Simulation summary

| Compound | Symmetry | System | Theory | Result |
|---|---|---|---|---|
| In2Ga2N3As | Pmm2 | +3.6% biaxial strain in the (010) plane, other dimensions held | GFN1-xTB (tight binding) | ΔE vs. the undeformed cell 22.34 meV/atom; average in-plane stress (tensile positive) 5.390 GPa |
| Ta<sub>7</sub>Pt | I4/mmm | -1.5% strain applied along the [100] axis | hybrid DFT (HSE06) | density of states within about 0.2 eV of the Fermi energy 0.586 states/eV per atom; ΔE vs. the undeformed cell 2.460 meV/atom; uniaxial stress σ (positive in tension) -3.102 GPa |